Simulation summary

U₂ScRb₃Se₆ (C2/m)
functional: r2SCAN+rVV10
m(Sc): 0.11 μ_B
m(U): 2.64 μ_B

Co₄BaB₄ (P4₂/n)
functional: r²SCAN
m(Co): 0.60 μ_B

Mn₁₀Cr₂Y (Cmcm)
functional: r²SCAN
m(Y): -0.08 μ_B
m(Cr): -3.09 μ_B

Ba₆H₈S (R3̄)
functional: r²SCAN
m(Ba): 0.04 μ_B

Cr₂LiS₄ (Fd3̄m)
functional: r²SCAN
m(Cr): 2.67 μ_B
m(S): -0.19 μ_B

TiBaCsF₆ (Imma)
functional: r2SCAN+U
m(Ti): 0.71 μ_B

Lu₂Ba₃O₇ (I4/mmm)
functional: r²SCAN
m(Lu): 0.16 μ_B

CrLi₅F₈ (Cmmm)
functional: r2SCAN+U
m(Cr): 2.39 μ_B

BiCoSc₄ (C2/c)
functional: r²SCAN
m(Co): -0.16 μ_B

NaAgCu2F8 (I-4)
functional: r2SCAN+U
m(Ag): 0.54 μ_B

NbUBaO₆ (P3̄1c)
functional: r2SCAN+U
m(U): 0.90 μ_B

SrEuO₂H₂I₂ (Cm)
functional: r²SCAN
m(Eu): 6.74 μ_B

Cm₂CBr₂ (P3̄m1)
functional: r2SCAN+rVV10
site-projected magnetic moment of curium: 6.60 μ_B
m(C): -0.24 μ_B

Ru₂CuKO₈ (R3̄)
functional: r²SCAN
m(Cu): -0.41 μ_B
m(Ru): 0.51 μ_B

NiFe₂V₃P₆O₂₄ (P1)
functional: r2SCAN+U
m(Ni): 1.72 μ_B

AmI5 (Cm)
functional: r2SCAN+rVV10
m(Am): 6.14 μ_B

Mn₃Cm₂Sb₃O₁₄ (C2/m)
functional: r2SCAN+U
site-projected magnetic moment of curium: 6.40 μ_B

RhCrPtO₆ (P3̄1c)
functional: r²SCAN
m(Pt): -0.06 μ_B
m(Cr): 1.87 μ_B
m(Rh): -0.38 μ_B
m(O): -0.12 μ_B

V2CoPd6 (Fmmm)
functional: r²SCAN
m(V): 1.55 μ_B
m(Co): -2.03 μ_B

UTl₂KBr₆ (R3)
functional: r2SCAN+U
m(U): 2.79 μ_B

PaCe₂Rb₂Se₆ (C2/m)
functional: r2SCAN+rVV10
m(Ce): 1.01 μ_B
m(Pa): -0.97 μ_B

AlFe₄Ge (Pmc2₁)
functional: r²SCAN
m(Al): -0.09 μ_B
m(Ge): -0.07 μ_B

rhombohedral CeOF
functional: r2SCAN+U
m(Ce): 0.94 μ_B

AlPtNi₁₄ (Amm2)
functional: r²SCAN
m(Pt): 0.20 μ_B
m(Al): -0.03 μ_B